DFT results

| Compound | Space group | System | Functional | Result |
|---|---|---|---|---|
| double perovskite Ba2MnMoO6 | - | (110) slab | r2SCAN meta-GGA | surface energy σ 0.90 J m⁻² |
| wurtzite CdTe | P63mc | - | r2SCAN meta-GGA | total magnetic moment per atom 0.00 μB per atom |
| scandium silicide (Sc5Si4) | Pnma | - | DFT (PBEsol) | average volume per atom 18.4 Å³ per atom |
| BaCu2Ga | R-3m | - | r2SCAN meta-GGA | average volume per atom 22.5 Å³ per atom |
| La2C | R-3m | (10-17) surface | DFT (PBEsol) | surface energy σ 0.72 J m⁻² |
| zinc tungstate | P2/c | - | HSEsol | total magnetic moment per atom 0.00 μB per atom |
| silver zinc gallium selenide (AgZnGaSe3) | Cm | (010) slab | r2SCAN+rVV10 | surface energy σ 0.43 J m⁻² |
| InAsTe3 | P2_1/m | - | HSE06 hybrid DFT | heat of formation -0.17 eV/atom |
| NiAuIn intermetallic | Imma | (011) slab, no spin | r2SCAN meta-GGA | work function Φ 4.33 eV |
| yttrium zirconium oxide (Y3ZrO) | Pm-3m | - | r2SCAN+rVV10 | average volume per atom 23.1 Å³ per atom |
| lutetium tungsten oxide (Lu6WO12) | R-3 | (0001) slab | r2SCAN+rVV10 | electron affinity E_ea calculated with a semilocal XC functional 3.24 eV; depth of the valence band maximum below the vacuum level in semilocal DFT 6.24 eV |
| iron zirconium chloride (FeZrCl6) | P-31c | neutral Zr monovacancy (V_Zr), Zr-rich | r2SCAN+rVV10 | E_form 7.40 eV |
| Cu2BeSiTe4 | I-4 | - | r2SCAN meta-GGA | D_calc 5.59 g/cm³; ΔE vs. competing phases 8 meV per atom; cohesive energy 3.37 eV/atom |
| Sr5In3 | I4/mcm | - | revTPSS | D_calc 4.18 g/cm³; DOS(E_F) 0.90 per eV per atom |
| LaPt2Zn9 intermetallic | I4_1/amd | (210) slab | the study of adsorption in HSE06 (starting from r2SCAN's structures) | E_ads of OH (HSE06) -0.99 eV; Cl adsorption energy (HSE06) -1.72 eV; ΔE_ads(Cl) − ΔE_ads(OH) (HSE06) -0.728 eV |
| lithium copper arsenide (Li2CuAs) | P6_3/mmc | - | r2SCAN meta-GGA | shear modulus 42 GPa; modulus of elasticity in tension 100 GPa |